According to r2SCAN, a neutral Nb vacancy in Ca7Ge2NbN9 (P21/m) (Nb-rich) has a formation energy without structural relaxation of 13.29 eV and a ΔM_net of 1 μ_B.
According to r2SCAN, the neutral point defect V(Si) in Cr3Si-type Nb3Si (Si-rich) (remark: ends as Nb on Si's site beside a vacancy of Nb) has a formation energy without structural relaxation of 4.85 eV and a ΔM_net of 0.0 μ_B.
According to r2SCAN, the neutral point defect V(O) in CuP4O11 (P-1) (Wyckoff position 2i (0.04, 0.72, 0.95), O-rich limit) has a formation energy without structural relaxation of 3.82 eV and a ΔM_net of 0.0 μ_B.
At the r2SCAN level, a neutral Co vacancy in CoS2 (Pa-3) (Co-rich) shows a formation energy without structural relaxation of 1.73 eV and a ΔM_net of -3 μ_B.
At the r2SCAN level, a neutral In vacancy in La3RhIn5 (P-62m) (site 2d at 1/3 2/3 0.5, In-rich) shows a formation energy without structural relaxation of 1.62 eV and a ΔM_net of 0.0 μ_B.
At the r2SCAN level, the neutral point defect V(N) in H-phase Ti2AlN (N-rich) shows a formation energy without structural relaxation of 5.17 eV and a ΔM_net of 0.0 μ_B.
At the r2SCAN level, a neutral Y vacancy in Y2PtSi3 (P6/mmm) (site 1a at 0 0 0, Y-rich) shows a formation energy without structural relaxation of 4.11 eV and a ΔM_net of 0.0 μ_B.
According to r2SCAN, the neutral point defect V(Ti) in Ti2Sn3 (Cmce) (Wyckoff site 8f, x = 0, y = 0.08, z = 0.55, Ti-rich chemical potential) has a formation energy without structural relaxation of 2.24 eV.
According to r²SCAN+rVV10, the neutral point defect V(C) in C2H6ClCuN7 (P21/c) (lattice site 4e, (x, y, z) = (0.43, 0.18, 0.5), at the C-rich chemical potential) has a formation energy without structural relaxation of 8.95 eV and a ΔM_net of 0.0 μ_B.
According to r2SCAN, a neutral Y vacancy in YZn3P3 (P63/mmc) (Y-rich) has a formation energy without structural relaxation of 5.14 eV.
According to r2SCAN, the neutral point defect V(Zn) in AgZnPO4 (P21/c) (Zn-rich) (remark: ends as Ag on Zn's site beside a vacancy of Ag) has a formation energy without structural relaxation of 6.71 eV.
At the r2SCAN level, the neutral point defect V(Al) in CoAlSi (P21/m) (Al-rich) shows a formation energy without structural relaxation of 2.29 eV and a ΔM_net of 0.0 μ_B.
According to r2SCAN, the neutral point defect V(Mo) in BaMo3Se3 (P63/m) (Mo-rich) has a formation energy without structural relaxation of 0.51 eV and a ΔM_net of 0.0 μ_B.
At the r²SCAN+rVV10 level, the neutral point defect V(Ag) in AgInSeS (Cc) (Ag-rich) shows a formation energy without structural relaxation of 1.14 eV.
According to r2SCAN, the neutral point defect V(Mn) in MnRuRhSb (F-43m) (Mn-rich) has a formation energy without structural relaxation of 1.08 eV and a ΔM_net of -6.9 μ_B.
According to r2SCAN, the neutral point defect V(Sr) in Sr3Sc(BO3)3 (R-3) (Sr-rich) has a formation energy without structural relaxation of 10.87 eV and a ΔM_net of 2 μ_B.
At the r²SCAN+rVV10 level, the neutral point defect V(Ge) in In4GeSb2Te (I-42m) (Ge-rich) shows a formation energy without structural relaxation of 2.34 eV and a ΔM_net of 0.0 μ_B.
According to r2SCAN, the neutral point defect V(Be) in Tc2MnBe16 (R3m) (lattice site 3a (0 0 0.78), μ_Be at the Be-rich limit) has a formation energy without structural relaxation of 1.73 eV and a ΔM_net of 0.4 μ_B.
According to r2SCAN, the neutral point defect V(N) in Mg2AsN3 (Cmc21) (lattice site 4a (0 0.37 0.87), μ_N at the N-rich limit) has a formation energy without structural relaxation of 2.66 eV and a ΔM_net of 1 μ_B.
At the r2SCAN level, the neutral point defect V(Mg) in CaMg2As2 (P-3m1) (Mg-rich) shows a formation energy without structural relaxation of 3.81 eV and a ΔM_net of 0.0 μ_B.
At the r2SCAN level, the neutral point defect V(S) in Zn3BeS4 (I-42m) (S-rich) shows a formation energy without structural relaxation of 4.80 eV and a ΔM_net of 0.0 μ_B.
According to r2SCAN, a neutral C vacancy in TiNb2C2 (C2/c) (C-rich) has a formation energy without structural relaxation of 2.50 eV and a ΔM_net of 0.0 μ_B.
At the r2SCAN level, the neutral point defect V(Si) in Ti8GeSi7 (P-1) (Wyckoff position 2i (0.24, 0.78, 0.87), Si-rich limit) shows a formation energy without structural relaxation of 2.78 eV.
At the r2SCAN level, the neutral point defect V(N) in GaAl3N4 (P-43m) (N-rich) shows a formation energy without structural relaxation of 5.89 eV and a ΔM_net of 1 μ_B.
At the r2SCAN level, the neutral point defect V(Cu) in ZrCuSi (Pnma) (Cu-rich) shows a formation energy without structural relaxation of 1.48 eV and a ΔM_net of 0.0 μ_B.
At the r2SCAN level, the neutral point defect V(O) in HfZr3O8 (P-1) (Wyckoff position 2i (0.05, 0.98, 0.38), O-rich limit) shows a formation energy without structural relaxation of 6.62 eV and a ΔM_net of 0.0 μ_B.
According to r2SCAN, a neutral Ca vacancy in CaAl2O4 (P63) (site 2b at 1/3 2/3 0.57, Ca-rich) has a formation energy without structural relaxation of 11.06 eV and a ΔM_net of 2 μ_B.
At the r²SCAN+rVV10 level, the neutral point defect V(Se) in β-GaSe (Se-rich) shows a formation energy without structural relaxation of 3.53 eV and a ΔM_net of 0.0 μ_B.
At the r2SCAN level, the neutral point defect V(Be) in TmBe13 (Fm-3c) (8b position, fractional coordinates (0, 0, 0), beryllium-rich conditions) shows a formation energy without structural relaxation of 0.98 eV.
According to r2SCAN, the neutral point defect V(Ru) in Co3Ru (P-6m2) (Ru-rich) has a formation energy without structural relaxation of 1.63 eV and a ΔM_net of 0.0 μ_B.
At the r2SCAN level, the neutral point defect V(Hf) in Heusler Pd2HfSn (Fm-3m) (Hf-rich) shows a formation energy without structural relaxation of 2.01 eV and a ΔM_net of 0.0 μ_B.
According to r2SCAN, the neutral point defect V(Ti) in Ti4InN (Cmcm) (Wyckoff site 8f, x = 0, y = 0.2, z = 0.5, Ti-rich chemical potential) has a formation energy without structural relaxation of 2.06 eV and a ΔM_net of 0.6 μ_B.